## Cu2O(111) at zero adsorbate coverage, ligand transfer O* + NbF5 → O-NbF4* + F*, which hands F to a top Cu atom (originally bonded to 1 O), cell area 1.24 nm²
RPBE//r2SCAN+rVV10 results
remark: not checked against measurements; its electronic state is in doubt; other bonds change too
reaction energy ΔE = E(product) − E(separated reactants), most favorable site found: -0.59 eV

## a-In–Ga–Zn–O with cation ratio In:Ga:Zn = 4:1:1, In atom (bonded to 5 O at 2.08 to 2.17 Å) (the higher in coupling of 2 such), defect-free quenched configuration #2
LAK on r2SCAN geometries results
remark: such values missed their lab check, which had only other elements; a learned potential made the glass
nuclear quadrupole interaction constant C_Q(¹¹⁵In): 263 MHz

## Cl2 on an initially clean (110) surface of RuAl, coverage 1.00 per nm², reacted: split into 2 × Cl (on Al and Ru), 1 Cl-Cl bond opened
r2SCAN+rVV10 results
summed Bader charge over the original adsorbate atoms: -1.33 e
Φ(with adsorbate) − Φ(without adsorbate): 0.10 eV

## CH2CCH2* → CH2CCH* + H* on the Si-terminated NiSi2(111) surface
optB88-vdW//rev-vdW-DF2 results
remark: not checked against measurements
reaction energy with each species adsorbed separately: 0.71 eV

## the reaction AlH(N(CH3)3)* → AlH* + N(CH3)3* on Al-terminated Al3Ta(110)
harmonic transition-state theory on optB88-vdW//rev-vdW-DF2 results
remark: the same calculation in rev-vdW-DF2 missed its lab check on barriers
log10 k_fwd (s⁻¹) at 200 °C: 6.7
log10 k_fwd (s⁻¹) at 300 °C: 7.9
log10 k_fwd (s⁻¹) at 400 °C: 8.7
common logarithm of the rate constant of the back reaction in s⁻¹ per site, at 300 °C and unit coverages: 8.2

## gallium zinc oxide (amorphous, 1 Ga per 2 Zn), O atom (bonded to 1 Ga and 3 Zn; 2.40 Å from the defect) at an O vacancy (charge +2; the missing O was bonded to 2 Ga and 2 Zn; nearest metals Zn at 1.6 Å, Zn at 2.1 Å, Ga at 2.4 Å, Ga at 2.9 Å and Zn at 3.1 Å)
DFT (r2SCAN) results
remark: not checked against measurements; a learned potential made the glass; includes a lasting rearrangement of the glass; without the cell's charged background, about 0.2 eV higher per unit of positive charge; with the core hole its sign may differ
initial-state chemical shift of the O 1s binding energy from its mean in the defect-free film: 0.93 eV
initial-state ΔBE(O 1s) vs. the same atom without the defect: 0.55 eV

## low-density amorphous structure of InGaZnO4 at 5.53 grams per cubic centimetre, O atom (of a hydroxyl; neighbours In at 2.08 Å (which has 4 O), In at 2.15 Å (5 O); H at 0.981 Å; 0.98 Å from the defect) at an O vacancy holding two H (charge +2; as one H on metal and a hydroxyl; the missing O was bonded to 4 In; nearest metals In at 2.3 Å, In at 2.3 Å, In at 2.3 Å, In at 2.6 Å and Ga at 3.6 Å)
HSE06 ΔSCF on r2SCAN geometries results
remark: a learned potential made the glass; without the cell's charged background, about 0.2 eV higher per unit of positive charge
O 1s core-level binding energy shift relative to the O average in the defect-free film: 1.11 eV

## rs-GaN with 25 cation% Zn and 25 cation% Zr, zero external stress, random alloy modelled by one Ga24Zn12Zr12N48 SQS
DFT (PBEsol) results
remark: the same calculation in r2SCAN+rVV10 missed its lab check
energy above the wurtzite phase: 350.6 meV per formula unit

## bare Cu(111), ordered monolayer of the thiol C7H8S (R-SH → RS* + ½ H2, R = benzyl), 5.21 molecules per nm², 2 per cell
r2SCAN+rVV10 on rev-vdW-DF2 geometries results
remark: not checked against measurements
work function of the unfunctionalized surface: 4.95 eV

## TiF4 + SiCl3 → TiF3 + SiCl3F (abstraction, gas phase)
ωB97X-D3(BJ) results
entropy of activation at 298 K and 1 bar (doublet pathway, from separated reactants): -151.8 J/(mol K)
zero-point energy of the doublet transition state relative to the separated reactants: 1.3 kJ/mol

## polycrystalline CsCl-type RhAl interconnect line with no liner, aspect ratio of 2, T = 295 K, totally diffuse walls, grain length matching line width
r2SCAN + a Boltzmann-Landauer line model results
remark: not checked against measurements; some of the line model's inputs missed their lab checks; the grain boundaries' resistance may not be converged
total ρ, 8 nm wide trench: 73.2 uOhm cm
total ρ, 10 nm wide trench: 59.7 uOhm cm
total ρ, 15 nm wide trench: 41.4 uOhm cm
total ρ, 20 nm wide trench: 32.2 uOhm cm
total ρ, 50 nm wide trench: 15.5 uOhm cm

## the reaction NH3* → NH2* + H* on Mo(110) precovered with 1.7 C6H6 per nm², 1.75 nm² cell
harmonic transition-state theory on optB88-vdW//rev-vdW-DF2 results
remark: the same calculation in rev-vdW-DF2 missed its lab check on clean surfaces' barriers; any barrier to entering the layer is left out
log10 of the reactive sticking probability at 300 °C, assuming no blocking by the layer: -0.9

## L10 TiGa
r2SCAN + spin-orbit coupling results
remark: not checked against measurements
areal ballistic conductance for transport normal to the (001) plane: 0.611 ×10¹⁵ S/m²
areal ballistic conductance for transport normal to the (100) plane: 0.763 ×10¹⁵ S/m²
areal ballistic conductance for transport normal to the (110) plane: 0.829 ×10¹⁵ S/m²
areal ballistic conductance for transport normal to the (101) plane: 0.744 ×10¹⁵ S/m²
areal ballistic conductance for transport normal to the (111) plane: 0.815 ×10¹⁵ S/m²
orientation-averaged ballistic conductance per unit area: 0.761 ×10¹⁵ S/m²

## the reactant complex of the gas-phase silylation CoCl2 + SiH4 → Co(SiH3)Cl + HCl, quartet
PBE0-D3(BJ)//ωB97X-D3(BJ) results
remark: not checked against measurements
enthalpy minus the summed enthalpies of the isolated reactants, all at 298 K: -31.1 kJ/mol

## TiO2:Er (rutile, 2 Er_Ti + 1 V_O in 12 f.u.), most stable configuration found, stress-free, Pm symmetry
HSE06 on r2SCAN+rVV10 geometries results
remark: not checked against measurements; the rutile cell can't hold a distortion that may lower it; its symmetry isn't settled; 4f levels left out
theoretical bandgap: 3.62 eV

## SiHF* dissociation to SiF* and H* on C54-phase TiSi2(131) with mixed Si/Ti termination (indexed with a < b < c)
harmonic transition-state theory on optB88-vdW//rev-vdW-DF2 results
remark: the same calculation in rev-vdW-DF2 missed its lab check on barriers
log10 k_fwd (s⁻¹) at 200 °C: 9.3
log10 k_fwd (s⁻¹) at 300 °C: 10.1
log10 k_fwd (s⁻¹) at 400 °C: 10.6
common logarithm of the rate constant of the back reaction in s⁻¹ per site, at 300 °C and unit coverages: 11.1